DFT results

HSE06 on r²SCAN+rVV10 geometries run on wurtzite ZnO with 50% Mg on the cation sublattice, (0001) layer under equibiaxial strain of -3%, one Zn24Mg24O48 special quasi-random cell, domain-wall-free polarity inversion through the h-BN-like layered structure finished: calculated band-gap energy (at the transition state) = 3.67 eV
unimolecular rate theory on CCSD(T)//PBE0-D3(BJ) run on gaseous SiHCl3, 10 Pa in N2 carrier gas at 100 Pa (remark: the same calculation in ωB97M-V missed its lab check on main-group rates) finished: log10(total rate constant/s⁻¹) for single-step unimolecular thermal decomposition at 100 °C = -27.1, log10(total rate constant/s⁻¹) for single-step unimolecular thermal decomposition at 200 °C = -18.4, log10(total rate constant/s⁻¹) for single-step unimolecular thermal decomposition at 300 °C = -12.8, log10(total rate constant/s⁻¹) for single-step unimolecular thermal decomposition at 400 °C = -8.9, temperature for a total one-step unimolecular decomposition rate of 0.01 s⁻¹ = 725 °C
RPBE//r²SCAN+rVV10 run on otherwise bare (10-10) surface of β-Si3N4 with 13.6 Cl adatoms per nm², reaction Cl(g) → Cl(surface), 1.32 nm² supercell (remark: not checked against measurements; a rebuilt layer, which a real surface needn't reach) finished: mean ΔE_rxn from zero up to this coverage = -1.89 eV
CCSD(T)//ωB97X-D3(BJ) run on BHF⁻ + F dissociation channel of electron attachment to an isolated BHF2 molecule (remark: not checked against measurements) finished: thermodynamic threshold energy at 0 K = 7.08 eV
HSE06 at r²SCAN's lattice run on diamond cubic Si [Fd-3m], pair made of a H interstitial defect and a N interstitial defect, charge 0, C1 symmetry, local vibrational mode: the 3rd highest of 4 (remark: the structure may be metastable in r2SCAN) finished: harmonic vibrational frequency (64-site supercell, single k-point) = 1079 cm^-1
ωB97X-D3(BJ) run on gaseous S(OMe)2, name: dimethoxosulfur finished: center–ligand internuclear distance R(S–O) = 1.629 Å, θ(O–S–O) = 103 degrees
hybrid DFT (HSE06) run on β-Ga2O3, La dopant on a Ga site, Wyckoff position 4i, 6-fold coordinated by O at 2.00 Å on average, Δμi = 0 for all elements (elemental references) (remark: a hybrid suits this metal reservoir poorly; not checked against measurements) finished: defect formation energy at mid-gap = -1.89 eV, preferred defect charge q with the electron chemical potential at mid-gap = 0.00 e, ΔEf(q = 0) with the Fermi energy at the VBM = -1.89 eV
r²SCAN+rVV10//rev-vdW-DF2 run on splitting of chemisorbed SiCl2CH3 into adsorbed SiClCH3 and a chlorine adatom on Si-terminated NiSi2(111) (remark: not checked against measurements) finished: reaction energy relative to isolated adsorbed species, without coadsorbate interactions = 0.20 eV
RPBE//rev-vdW-DF2 run on conversion of Ta(NH2)Br3* to Ta(HBr)(NH)Br2* on N-terminated ε-TaN(10-11) (remark: only an estimate, as no saddle converged) finished: ETS − EIS, with the adsorbed reactant as initial state = 1.68 eV
r²SCAN+rVV10//PBE0-D3(BJ) run on the gas-phase reaction Al(C2H5)2(CH3O) → Al(C2H5)(CH3O) + C2H5 (remark: not checked against measurements) finished: reaction enthalpy at 298 K = 288.0 kJ/mol
DFT (LDA) run on C54 TiSi2 (011) twin boundary with Mn substituting for Si, 0.88 solute atoms nm⁻², cell setting with a shortest and c longest (remark: the functionals differ on the solute's moment) finished: local magnetic moment on the Mn solute = 1.44 μB
DFT-PBEsol run on wurtzite AlN with Ca on 8.33% of the cation sites and Zr on 8.33% of the cation sites, (0001) film at +3% biaxial strain, one quasi-random Al40Ca4Zr4N48 cell (remark: the same calculation in r2SCAN+rVV10 missed its lab check) finished: kt² = 24.3 %
transition-state theory on HSE06-D3(BJ)//r²SCAN+rVV10 run on a-Al2O3 with a surface OH coverage of 7.2 per nm², WF6 adsorbed on a full inhibitor layer of acetic acid (bound by AcOH + OH* → C2H3O2* + H2O; 5.4 per nm²), less one molecule per cell,, surface cell area 1.11 nm² (remark: not checked against measurements; one patch of a glass that a learned potential made; the reference layer relaxed to a lower form; the slab has a lower form; with estimated vibrations) finished: Arrhenius activation energy of molecular desorption at 400 °C = 0.44 eV, 250 °C rate constant for desorption as the intact molecule, as log10(k/s⁻¹) = 11.2, 400 °C rate constant for desorption as the intact molecule, as log10(k/s⁻¹) = 12.2, 550 °C rate constant for desorption as the intact molecule, as log10(k/s⁻¹) = 12.8
B2GP-PLYP-D3(BJ)//ωB97X-D3(BJ) run on the gas-phase dissociation Si(OH)2(OEt) → Si(OH)2 + OEt (remark: not checked against measurements; a structure keeps a stray imaginary mode) finished: bond dissociation energy at 0 K = 2.88 eV
ωB97M-V//ωB97X-D3(BJ) run on gas-phase dissociation TaCl5(SMe2)⁻ → TaCl4(SMe2)⁻ + Cl (remark: not checked against measurements) finished: energy of dissociation at 0 K = 4.24 eV
ωB97M-V//ωB97X-D3(BJ) run on gaseous BCl2(NH3), name: amminedichloroboron finished: proportion of B 2s character in the extra electron's orbital at the fragmented anion geometry = 42 %, proportion of B 2p character in the extra electron's orbital at the fragmented anion geometry = 28 %, proportion of Cl 3p character in the extra electron's orbital at the fragmented anion geometry = 20 %, proportion of the fragmented anion's extra-electron orbital not accounted for by shells occupied in the isolated atoms = 8 %, RMS radius of the excess-electron orbital in the fragmented anion = 1.8 Å
DFT-PBEsol run on δ-Al3Ni2 (remark: not checked against measurements) finished: specific Sharvin conductance, (0001) plane = 0.453 ×10¹⁵ S/m², specific Sharvin conductance, (10-10) plane = 0.597 ×10¹⁵ S/m², specific Sharvin conductance, (11-20) plane = 0.590 ×10¹⁵ S/m², specific Sharvin conductance, (10-11) plane = 0.568 ×10¹⁵ S/m², orientation-averaged ballistic conductance per unit area = 0.557 ×10¹⁵ S/m²
ωB97M-V//PBE0-D3(BJ) run on gas-phase reaction ZrCp2Cl2 + H2O → ZrCp2Cl(OH) + HCl (remark: not checked against measurements; the saddle lies below the separated products; the barrier from the reactants' complex may be much higher) finished: enthalpy of activation at 298 K (one step, relative to separated reactants) = 23.0 kJ/mol, activation Gibbs energy ΔG‡ at 298 K and 1 bar for a single step, with separated reactants as the zero of energy = 70 kJ/mol, activation Gibbs energy ΔG‡ at 500 K and 1 bar for a single step, with separated reactants as the zero of energy = 102 kJ/mol, activation Gibbs energy ΔG‡ at 700 K and 1 bar for a single step, with separated reactants as the zero of energy = 135 kJ/mol
hybrid DFT (HSE06) run on h-BN [P6_3/mmc], P dopant on a N site finished: most positive stable charge state = 1 e
transition-state theory on optB88-vdW//r²SCAN+rVV10 (no better than guessing on published processes) run on clean W(110) vs. amorphous SiO2 with 4.1 OH/nm², initial uptake of HfCl4 after the inhibitor C6H6 (100 Pa; a layer with a one-molecule gap in each cell wherever it stays), precursor pressure at the surface 10 Pa (remark: r2SCAN+rVV10 missed its lab check on sticking probabilities; first steps on ideal surfaces, not a film's selectivity; one patch of a glass that a learned potential made; the slab has a lower form; this approach missed its lab check on selectivity; uptake on W(110) may be too high) finished: log10 of the uptake rate ratio of W(110) to SiO2 at 150 °C = 0.0, log10 of the uptake rate ratio of W(110) to SiO2 at 250 °C = 0.0, log10 of the uptake rate ratio of W(110) to SiO2 at 350 °C = 0.1
r²SCAN+rVV10 run on polar o-Hf0.5Zr0.5O2 with 6.25% of the cations replaced by Y and 1.56% of the O sites left vacant as compensation, (001) film, εxx = εyy = +1%, single SQS cell (Hf15Zr15Y2O63) finished: ECN(Y) = 6.4, mean bond length at Y sites = 2.266 Å, ECN(Hf) = 6.7, mean bond length at Hf sites = 2.138 Å, ECN(Zr) = 6.6, mean bond length at Zr sites = 2.148 Å
HSE06-D3//r²SCAN+rVV10 run on AlMe2Cl adsorbed on bare Ge(100), with buckled dimers (p(2×2)), coverage 0.78 per nm², reacted: split into AlCH3Cl (on Ge) and CH3 (on Ge), 1 Al-C bond opened (remark: the same calculation in r2SCAN+rVV10 missed its lab check; counts from the monomer, though the vapour can be largely dimers; other products may be lower) finished: reactive chemisorption energy, gas-phase reference (negative = exothermic) = -2.03 eV
HSE06 on r²SCAN geometries run on non-crystalline In-Ga oxide of metal composition In:Ga = 1:5, Ga atom (neighbours O at 1.85, 1.90, 1.99, 2.04 and 2.29 Å; H at 1.84 Å; nearest metal Ga at 2.77 Å; 1.84 Å from the defect) with the most spin in its sphere at an O vacancy holding two H (charge +1; as H2; the missing O was bonded to 3 Ga; nearest metals Ga at 2.2 Å, Ga at 2.2 Å, Ga at 2.5 Å, In at 3.5 Å and Ga at 3.7 Å) (remark: a learned potential made the glass; it may ionize in a larger cell; this form is never the stable one in HSE06) finished: site-projected s spin magnetisation (PAW sphere) = 0.068 electrons, l = 1 projected spin population in the atom's PAW augmentation sphere = 0.062 electrons, on-site d spin population (PAW sphere) = 0.018 electrons
binary-encounter-Bethe (BEB) theory on Hartree-Fock orbitals with an ωB97M-V threshold run on gaseous Ir(CO)(PMe3), name: carbonyl(trimethylphosphine)iridium (remark: not checked against measurements; Hartree-Fock's electronic state may differ from DFT's) finished: electron-impact TICS at 8 eV = 0.130 Å², electron-impact TICS at 10 eV = 0.835 Å², electron-impact TICS at 12 eV = 2.10 Å², electron-impact TICS at 15 eV = 4.20 Å², electron-impact TICS at 20 eV = 8.50 Å², electron-impact TICS at 30 eV = 15.0 Å²
r²SCAN ΔSCF on r²SCAN+rVV10 geometries run on bare hexagonal La2O3(0001) surface, C atom (in C2H6N; bonded to 3 H and N, and to La of the surface) of the adsorbed product of the step SiMe3(NMe2) → SiMe3* + NMe2*, surface coverage 0.83 nm⁻² (remark: not checked against measurements; the product may have lower forms; a little less sure, as it converged slowly) finished: binding-energy offset of the C 1s XPS peak from that of C bonded to 3 H and one N in gas-phase N-(trimethylsilyl)dimethylamine = -0.87 eV, ΔBE_FS(C 1s) (final-state term, vs C bonded to 3 H and N in gas-phase Me3SiNMe2) = -1.49 eV
DFT (r2SCAN) run on m-HfO2, B interstitial defect, M_tot = 0 μ_B at q = +3, M_tot = 1 μ_B at q = +2, metastable state at q = +2 (remark: one charge is never the lowest (negative U); such values missed their lab check) finished: relaxation energy in charge state +3, from the equilibrium geometry of charge state +2 = 1.02 eV, SHR in charge state +3, from the geometry of charge state +2 = 29, effective phonon frequency ħΩ for charge state +3 in the +3/+2 configuration coordinate diagram = 28 meV, effective phonon frequency ħΩ for charge state +2 in the +3/+2 configuration coordinate diagram = 23 meV
r²SCAN + SOC + Boltzmann transport with a constant mean free path run on Mo2As3 [C2/m], r2SCAN structure, axes b < c < a (remark: the same calculation in r2SCAN missed its lab check; so anisotropic that a polycrystal's value can lie far from the mean) finished: 1/(e·abs(mean RH)) at 295 K = 1.42 ×10²² cm⁻³, Hall mobility at 295 K normalized to a 1 nm mean free path = 1.26 cm² V⁻¹ s⁻¹
CCSD(T)//ωB97X-D3(BJ) run on gas-phase ion-pair formation e⁻ + aniline → Ph⁺ + NH2⁻ + e⁻ (remark: not checked against measurements) finished: thermodynamic threshold energy at 0 K = 11.91 eV
rev-vdW-DF2 run on interstitial nitrogen impurity just beneath the (110) face of tungsten, N in its lowest-energy position at depths up to 2.15 Å, 1.8 atoms nm⁻² (remark: this method missed its lab check on pure metals) finished: E_abs(N) vs. NH3(g) − 3/2 H2(g) (exothermic if < 0) = 1.32 eV, energy relative to adsorbed N = 2.45 eV
HSE06 on r²SCAN geometries run on BAs [F-43m], coherent (111) twin boundary, rotational twin, εzz = +3% (z normal to the twin plane), with the work term at that fixed stress included, one twin every 34 Å (remark: not checked against measurements; a shift away from the gap comes only from the repetition) finished: calculated bandgap narrowing = -0.046 eV, valence band edge shift with respect to the perfect crystal = 0.020 eV, conduction band minimum relative to that of the pristine bulk = 0.065 eV
r²SCAN+rVV10 run on Al0.75Sc0.25N in the flat-layer P6_3/mmc-type hexagonal structure (planarity imposed), 16.7% of cation sites occupied by Y, epitaxially strained to the (0001) plane of the wurtzite phase at +1% biaxial strain, single Al28Sc12Y8N48 SQS finished: V/N_cation = 22.83 Å3, unit-cell c/a ratio = 1.360, in-plane film stress, averaged over the two in-plane directions (tensile > 0) = -14.7 GPa
one-shot HSE06 on r²SCAN+rVV10 orbitals and geometries run on a free-standing (011) film of 8 cation layers cut from polar orthorhombic (Pca21) Hf0.5Zr0.5O2, polar axis c, Hf and Zr in alternate planes, at +3% biaxial strain, with 1 × (OH⁻ added on the positive face and H⁺ added on the negative face) per 40 Å² cell (remark: not checked against measurements; sensitive to the arrangement of H; the k-mesh can miss a band edge) finished: ionization energy (IE) of the surface toward which the polarization points = 7.86 eV, ionization potential of the negatively polarized surface = 6.09 eV, EA (positive polar face) = 3.09 eV, EA of the negatively polarized surface = 1.32 eV, calculated band-gap energy (counting any surface states) = 4.77 eV